First-principles data

Formula & Symmetry & Theory & Remark & net magnetization [μB per atom] \\
\hline
Li$_{2}$CuUO$_{4}$ & I-4m2, no. 119 & r2SCAN+U & - & 0.00 \\
RuCu$_{2}$AlSi & P4/mmm, no. 123 & r²SCAN & - & 0.00 \\
K$_{4}$Ca$_{3}$(CO$_{3}$)$_{5}$ & P-62m, no. 189 & r²SCAN & - & 0.00 \\
IrSi2As3 & P21/m & r²SCAN & - & 0.00 \\
V$_{6}$CoGa$_{4}$ & P4/mmm, no. 123 & LDA & - & 0.00 \\
K$_{2}$Ru$_{3}$Ge$_{3}$ & P-6m2, no. 187 & r2SCAN+rVV10 & the magnetic order is undecided & 0.17 \\
Y$_{2}$ONCl & P3m1, no. 156 & r2SCAN+D4 & - & 0.00 \\
LiTiCoSi & F-43m & r2SCAN+rVV10 & - & 0.00 \\
SiI2 & P-3m1 & r2SCAN+rVV10 & - & 0.00 \\
ScTa$_{3}$C$_{4}$ & Pm-3m, no. 221 & r²SCAN & - & 0.00 \\
Nd$_{2}$SbTe & P4/mmm, no. 123 & r2SCAN+rVV10 & 4f moments left out & 0.00 \\
RhSbS & P2$_{1}$3, no. 198 & r²SCAN & - & 0.00 \\
NaIO2F2 & Cmcm & r2SCAN+rVV10 & - & 0.00 \\
Li$_{2}$Si$_{3}$B$_{2}$O$_{10}$ & C2, no. 5 & PBE0 & - & 0.00 \\
PtPbBi & P2$_{1}$3, no. 198 & r2SCAN+rVV10 & - & 0.00 \\
LiAgCeCl$_{6}$ & P312, no. 149 & r2SCAN+rVV10 & - & 0.00 \\